Calculated properties

2H-WS2:Sb (P63/mmc, [Sb] = 3.7×10²⁰ cm⁻³, 1% of S sites), bulk layered material, ordered neutral dopants, lattice constants fixed at pristine r2SCAN+rVV10 values, SOC neglected by r2SCAN on r2SCAN+rVV10 geometries (remark: the same calculation in HSE06 missed its lab check) => calculated ΔEg on doping (host-like band edges) -0.037 eV
F-43m AlAs host with selenium incorporated at 1.56% of the arsenic lattice positions (3.4×10²⁰ cm⁻³), neutral dopants on a regular lattice, r2SCAN cell of the dopant-free crystal, SOC off by LAK on r2SCAN geometries (remark: the same calculation in HSE06 missed its lab check) => calculated ΔEg on doping (host-like band edges) -0.003 eV
F-43m CdTe host with chlorine incorporated at 6.25% of the tellurium lattice positions (9.0×10²⁰ cm⁻³), neutral dopants in a periodic supercell, lattice constants fixed at the undoped r2SCAN+rVV10 values, without SOC by LAK on r2SCAN geometries (remark: the same calculation in HSE06 missed its lab check) => calculated ΔEg on doping (host-like band edges) -0.165 eV
P6₃mc phase of ZnO with 1.39% of its zinc atoms replaced by vanadium (5.9×10²⁰ cm⁻³), neutral dopants on a regular lattice, r2SCAN cell of the dopant-free crystal, SOC off by TASK on r2SCAN geometries (remark: the same calculation in HSE06 missed its lab check) => calculated ΔEg on doping (host-like band edges) 0.010 eV
InP (F-43m) with Ga on 6.25% of the In sites (1.2×10²¹ cm⁻³), periodic array of neutral dopants, at the undoped r2SCAN+rVV10 lattice, no spin-orbit coupling by HSE06 on r2SCAN geometries (remark: this method missed its lab check) => calculated ΔEg on doping (host-like band edges) -0.037 eV
Zn2SnO4 (P4122) with 6.25% of the Zn sites occupied by Hf (1.5×10²¹ cm⁻³), r2SCAN cell dimensions of the dopant-free crystal, periodic neutral dopants on 6-coordinate sites with O ligands, local point group 2, spin-orbit effects excluded by HSE06 on r2SCAN geometries (remark: this method missed its lab check; another form is close in energy, and other methods may prefer it) => calculated ΔEg on doping (host-like band edges) -0.235 eV
InAs (F-43m) with Pb on 1.56% of the In sites (2.8×10²⁰ cm⁻³), periodic array of neutral dopants, at the undoped r2SCAN+rVV10 lattice, no spin-orbit coupling by TASK on r2SCAN geometries (remark: the same calculation in HSE06 missed its lab check; dopant states pin the Fermi level, so the carrier count is an estimate) => calculated ΔEg on doping (host-like band edges) -0.153 eV
4H-SiC (P63mc) with Zn on 2.78% of the C sites (1.3×10²¹ cm⁻³), periodic array of neutral dopants, site beside 4 Si (hexagonal), at the undoped r2SCAN lattice, site symmetry 3m, no spin-orbit coupling by TASK on r2SCAN geometries (remark: not checked against measurements; another form is close in energy, and other methods may prefer it) => calculated ΔEg on doping (host-like band edges) 0.215 eV
2H-WSe2:Br (P63/mmc, 6.25% Se-site substitution, [Br] = 2.0×10²¹ cm⁻³), bulk layered material, ordered neutral dopants, lattice constants fixed at pristine r2SCAN+rVV10 values, SOC neglected by r2SCAN on r2SCAN+rVV10 geometries (remark: the same calculation in HSE06 missed its lab check) => calculated ΔEg on doping (host-like band edges) -0.139 eV
bulk ZnO (P63mc) in which bismuth occupies 6.25% of the zinc positions (impurity density 2.6×10²¹ cm⁻³), neutral dopants on a regular lattice, r2SCAN cell of the dopant-free crystal, SOC off by HSE06 on r2SCAN geometries (remark: this method missed its lab check) => calculated ΔEg on doping (host-like band edges) 0.445 eV
GaP (F-43m) with Be on 1.56% of the Ga sites (3.9×10²⁰ cm⁻³), periodic array of neutral dopants, at the undoped r2SCAN lattice, no spin-orbit coupling by LAK on r2SCAN geometries (remark: the same calculation in HSE06 missed its lab check) => calculated ΔEg on doping (host-like band edges) -0.007 eV
2H-WSe2:Te (P63/mmc, [Te] = 6.7×10²⁰ cm⁻³, 2.08% of Se sites), bulk layered material, ordered neutral dopants, lattice constants fixed at pristine r2SCAN+rVV10 values, SOC neglected by TASK on r2SCAN+rVV10 geometries (remark: the same calculation in HSE06 missed its lab check) => calculated ΔEg on doping (host-like band edges) -0.018 eV